Simulation summary

O dangling bond (backed by one Si) near the interface of amorphous SiO₂ on monolayer MoS₂, 1.1 Å into the amorphous SiO2 from interface 1
functional: TASK
remark: one site in one model; one charge is only metastable; includes a wider rearrangement of the stack; the defect moves or rebonds away from this site; the same calculation in HSE06 missed its lab check
CTL (+1/0) referenced to the VBM of single-layer MoS₂: -0.78 eV
CTL (+1/-1) referenced to the VBM of single-layer MoS₂: -0.66 eV

substitutional S on the O site near the interface of amorphous Al₂O₃ on monolayer MoS₂, 6.6 Å into the amorphous Al2O3 from interface 1, at a site bonded to 3 Al
functional: HSE06+D3(BJ)
remark: one site in one model; a metastable level; includes a wider rearrangement of the stack; this method missed its lab check
CTL (+2/+1) referenced to the VBM of single-layer MoS₂: 1.67 eV
(+2/+1) transition level below the conduction band minimum of monolayer MoS₂: 0.45 eV
thermodynamic charge-state transition energy (+2/+1) measured from the valence band top of amorphous Al₂O₃: 2.50 eV
thermodynamic transition level (+2/+1), energy below the conduction band minimum of amorphous Al₂O₃: 2.94 eV

substitutional S on the O site near the interface of amorphous HfO₂ on monolayer MoS₂, 1.4 Å into the amorphous HfO2 from interface 2, at a site bonded to 3 Hf
functional: HISS
remark: one site in one model; one charge is only metastable; includes a wider rearrangement of the stack; not converged with the cell's size; an unsure charge correction; its depth differs with its charge; the same calculation in HSE06 missed its lab check
CTL (+5/+4) referenced to the VBM of single-layer MoS₂: -0.04 eV